Formula  System  Functional  Remark  Vertical photoionization energy (hole release from charge +1) [eV]
monoclinic HfO2  Sr_Hf center, net spin 1 μB at charge +1 and 0 μB at charge 0, in a metastable form at charge 0  DD-r²SCAN  the host also self-traps holes; such values missed their lab check  2.62